Task: estimate the transition-state theory on PBEsol with r²SCAN+rVV10's prefactor result for an isolated Pt adatom on Ag(110) (remark: the same calculation in r2SCAN+rVV10 missed its lab check on barriers; the adatom is metastable, as it's lower once it enters or rearranges the surface).
Answer: rate per path of hopping in the second easiest direction (25 °C) 1.5e-22 s⁻¹, rate per path of hopping in the second easiest direction (100 °C) 1e-15 s⁻¹, rate per path of hopping in the second easiest direction (250 °C) 6.9e-08 s⁻¹ and rate per path of hopping in the second easiest direction (400 °C) 0.0015 s⁻¹

Q: What does harmonic transition-state theory on rev-vdW-DF2 give for the reaction Ru(acac)3* → Ru(acac)2* + acac* on Al-terminated RuAl(100) precovered with 1.9 CH3CH(CH2)CH3 per nm² (1.61 nm² cell, acac: acetylacetonate) (remark: this method missed its lab check on clean surfaces' barriers; a lower path may have been missed; any barrier to entering the layer is left out; no saddle, and the path may rise further; may be too fast, as any rise to the separated fragments isn't counted)?
A: The log10 of the reaction probability per collision from the gas (300 °C, if the layer doesn't block it) is 0.0.

Q: What does r²SCAN+rVV10 give for a free-standing (100) slab of polar orthorhombic (Pca21) HfO2 with 6 cation layers (polar axis c, 1×2 cell, bare, doped with 1 La for Hf and 1 interstitial H per 51 Å² cell, dopants in the outermost cation layer) (remark: not checked against measurements; the doped film is only metastable)?
A: The mean change on doping in the bond vectors of cation layer 1 (counted from the face near the dopants) is 0.35 Å, the mean change on doping in the bond vectors of cation layer 2 (counted from the face near the dopants) is 0.11 Å, the mean change on doping in the bond vectors of cation layer 3 (counted from the face near the dopants) is 0.03 Å, the mean change on doping in the bond vectors of cation layer 4 (counted from the face near the dopants) is 0.01 Å, the mean change on doping in the bond vectors of cation layer 5 (counted from the face near the dopants) is 0.01 Å and the mean change on doping in the bond vectors of cation layer 6 (counted from the face near the dopants) is 0.00 Å.

Q: What does DD-PBE0 on HSE06 geometries give for a sodium dopant on a gallium site in GaAs (charge -1, spin 1/2, about C3v symmetry, nucleus: Ga with 4 As at 2.41 to 2.47 Å, 6.71 Å from the atom with the most spin, mean of 3 alike)?
A: The net spin on the atom (in its Voronoi cell) is 0.005 electrons.

Task: estimate the DD-RSH-CAM result for a potassium dopant on an aluminum site in Ga7AlAs8 (No. 216) (an ordered alloy) (remark: may be too deep; a charge may not be stable).
Answer: emission width at 300 K (electron capture at charge -1) 0.35 eV

Q: What does RPBE on rescaled r²SCAN geometries give for a freestanding 0.72 nm (0001) film of TaN (No. 187) (5 atomic layers, both faces Ta-terminated, with 6.7 H atoms/nm² adsorbed in an ordered layer on the top face) (remark: this method missed its lab check on elements' work functions)?
A: The work function (mean of the top and bottom faces) is 4.81 eV.

Q: What does optB88-vdW//rev-vdW-DF2 give for the reaction (EtCp)* → cyclo[C(CHCH3)CHCHCHCH]* + H* on Co/Si-terminated CoSi2(110) (remark: not checked against measurements)?
A: The reaction energy (each species adsorbed separately) is -0.23 eV.

Task: estimate the HSE06 hybrid DFT result for substitutional Ga on an Hf site near the amorphous HfO2/amorphous In3GaZn2O8 interface (0.1 Å into the amorphous In3GaZn2O8 from interface 1, at a site bonded to 6 O) (remark: one site in one model; a metastable level; the glass itself may hold the carrier; this method missed its lab check).
Answer: transition level above valence band of amorphous In3GaZn2O8 (0/-1) 0.93 eV, transition level below conduction band of amorphous In3GaZn2O8 (0/-1) 1.33 eV, transition level above valence band of amorphous HfO2 (0/-1) 1.34 eV and transition level below conduction band of amorphous HfO2 (0/-1) 4.21 eV

Q: What does PW6B95-D3(BJ)//ωB97X-D3(BJ) give for the silyl-transfer reaction VCl4 + SiH4 → V(SiH3)Cl3 + HCl in the gas phase (remark: not checked against measurements)?
A: The activation enthalpy at 298 K (from separated reactants, doublet path) is 150.0 kJ/mol.

Q: What does r²SCAN+rVV10 give for a 2-atom Au cluster on the bare RuO2(110) surface (lowest form found, unreacted with the surface) (remark: this method missed its lab check; the slab's magnetism may be an artefact)?
A: The binding energy per atom against isolated adatoms (positive if bound) is 0.86 eV, the energy to detach one atom as an isolated adatom is 1.72 eV, the energy per atom relative to the bulk metal is 1.08 eV and the binding energy per atom against free atoms (positive if bound) is 2.74 eV.

Q: What does ωB97X-D3(BJ) give for the activated complex in the gas-phase protolytic reaction between GeH2(NH2)2 and NH3 that yields GeH(NH2)3 and H2 (singlet path)?
A: The Ge-H distance (breaking bond) is 2.07 Å, the Ge-H Mayer bond order (breaking bond) is 0.39, the H-N distance (breaking bond) is 1.20 Å, the H-N Mayer bond order (breaking bond) is 0.52, the Ge-N distance (forming bond) is 1.97 Å and the Ge-N Mayer bond order (forming bond) is 0.68.

Q: What does r2SCAN meta-GGA give for NbAl3 (I4/mmm) (D022 structure, under a constant hydrostatic pressure of 8 GPa, in tension along [001], other stresses relaxed, stress and strain counted from the hydrostatic state) (remark: past the first instability in r2SCAN)?
A: The strain enthalpy (at 20% tensile strain) is 436.2 meV/atom, the strain enthalpy (at 22.5% tensile strain) is 525.7 meV/atom, the strain enthalpy (at 25% tensile strain) is 617.2 meV/atom, the strain enthalpy (at 27.5% tensile strain) is 709.5 meV/atom, the strain enthalpy (at 30% tensile strain) is 801.5 meV/atom and the strain enthalpy (at 32.5% tensile strain) is 892.3 meV/atom.